1. monoclinic FeCo3B4 (space group Pm, no. 6), Cu_Co defect (site 3 of 3), doped with 8.33% copper: PBEsol N(E) within ~0.4 eV of E_F 0.567 states/eV per atom, spin polarisation near the Fermi level -15.59 %, total spin moment m_s of the cell 1.669 μB, maximum local spin moment 0.628 μB
2. hexagonal Sc4InGaN2(11-20) surface (space group P-6m2, no. 187), film thickness 6.4 Å: HSE06 N(E) within ~0.2 eV of E_F 0.461 states/eV per atom
3. B-Ta2O5(001) surface (space group C2/c, no. 15), film thickness 8.1 Å: HSEsol calculated band gap 4.45 eV [expt.: bulk Ta2O5 (phase not stated): band gap 4.0 eV (approximate)]
4. Hf2ZrNi (space group Pnma): r2SCAN N(E) within ~0.4 eV of E_F 0.929 states/eV per atom
5. tetragonal KRb4AuO2Te (space group P4/mmm, no. 123): r2SCAN elastic stiffness constant C44 7.81 GPa, energy relative to the composition-weighted average of K5AuO2Te and Rb5AuO2Te in their P4/mmm forms 6.213 meV atom⁻¹, ν (Hill average) 0.299, longitudinal wave velocity of the polycrystalline aggregate 2.987 km/s, v_t (polycrystal) 1.601 km/s, Debye temperature (elastic) 165.7 K
6. tetragonal MoSi7C8 (space group I-4m2, no. 119), Ge_Si defect (site 1 of 2), 1/14 substitution: HSE06 (remark: doubtful: it includes the strain energy of another functional's geometry) energy of substitution 1.28 eV
7. tetragonal V7Ru(100) surface (space group I4/mmm, no. 139), film thickness 8.4 Å: HSE06 calculated band gap 0.00 eV
8. monoclinic In2Ga4As5Sb (space group C2, no. 5), Ge_As defect (site 1 of 3), 1/10 substitution: LDA (remark: doubtful: it includes the strain energy of another functional's geometry) energy of substitution 1.01 eV